Simulation summary

Crystal; Symmetry; Method; ΔE_f [eV/atom]
orthorhombic ZrRuRhZn; Pmmm; DFT (r2SCAN); -0.6